Calculated properties

CH3O adsorbed on Mo(110) precovered with 1.7 PhEt per nm², 1.75 nm² cell, PhEt: ethylbenzene | RPBE//rev-vdW-DF2 (remark: the same calculation in rev-vdW-DF2 missed its lab check on clean surfaces; the search may have missed a lower arrangement of the layer; the clean surface's cell may differ in width) | E_ads − E_ads(clean surface), positive if weaker: 0.34 eV
adsorbed N₂H₄ on Ru(0001) (cyclopentadienyl precoverage 1.9 nm⁻²), lateral cell area: 1.59 nm² | RPBE//rev-vdW-DF2 (remark: the same calculation in rev-vdW-DF2 missed its lab check on clean surfaces; the clean surface's cell may differ in width) | E_ads − E_ads(clean surface), positive if weaker: 0.67 eV